First-principles data

SrEu$_{2}$SbBr$_{3}$ (P4/mmm, No. 123)
functional: r2SCAN+rVV10
magnetisation: 0.65 T

CuMg(SeO$_{3}$)$_{2}$ (C2/m, No. 12)
functional: DFT (r2SCAN)
shear modulus: 28.9 GPa
Young's modulus: 74.5 GPa
Poisson ratio: 0.29
density: 4.18 g/cm³
hydrostatic bulk modulus: 44.8 GPa
universal anisotropy index: 3.2

CsK$_{4}$Ag$_{3}$F$_{12}$ (Im-3, No. 204)
functional: DFT (r2SCAN)
nearest neighbours (Ag–F): 2.02 Å
nearest neighbours (K–F): 2.58 Å
nearest neighbours (Cs–F): 3.38 Å

C8H13CdCl2N5O4 (P-1)
functional: r2SCAN+rVV10
elastic constant (C11): 34.7 GPa
elastic constant (C12): 22.6 GPa
elastic constant (C13): 17.1 GPa
elastic constant (C22): 31.4 GPa
elastic constant (C23): 15.2 GPa
elastic constant (C33): 33.7 GPa

Ca3TaNb3N8 (R-3m)
functional: DFT (r2SCAN)
quadrupole coupling size (Ta): 82.5 MHz
highest NQR line (Ta): 17.7 MHz
field gradient Vzz (Nb): 1.43 ×10²¹ V/m²
field gradient's asymmetry (Nb): 0.04
quadrupole coupling size (Nb): 11.1 MHz
highest NQR line (Nb): 1.85 MHz

KAg$_{2}$HfF$_{8}$ (P-1, No. 2)
functional: DFT (r2SCAN)
electron density of states mass: 18 m_e
effective density of conduction states at 300 K: 1.9e+21 per cm³
distance to the next conduction band of its spin: 3.11 eV
hole mass: 30 m_e
hole density of states mass: 12 m_e
effective density of valence states at 300 K: 1.1e+21 per cm³

Rb2NaCdF6 (Fm-3m)
functional: DFT (r2SCAN)
theoretical whole band gap of the insulating spin: 6.62 eV

Mn$_{2}$Pt$_{3}$Zn (P4/mmm, No. 123)
functional: DFT (r2SCAN)
nearest neighbours (Pt–Zn): 2.66 Å
nearest neighbours (Mn–Pt): 2.70 Å

Cs3KTe4 (Immm)
functional: hybrid DFT (HSE06)
theoretical least direct gap: 1.41 eV
theoretical band gap with spin-orbit coupling: 1.07 eV
theoretical least direct gap with spin-orbit coupling: 1.35 eV

Cs$_{2}$Cr(NO$_{3}$)$_{5}$ (P3$_{2}$21, No. 154)
functional: r2SCAN+U
electron mass (along c): 4.6 m_e

Ba2MgC6O6N6 (R-3)
functional: DFT (r2SCAN)
mean Bader charge (Ba): 1.66 e
mean Bader charge (Mg): 1.79 e
mean Bader charge (C): 1.85 e
mean Bader charge (O): -1.36 e
mean Bader charge (N): -1.34 e

RhPt (R-3m, No. 166)
functional: DFT (r2SCAN)
resistivity times mean free path along worst axis: 3.65 ×10⁻¹⁶ Ω m²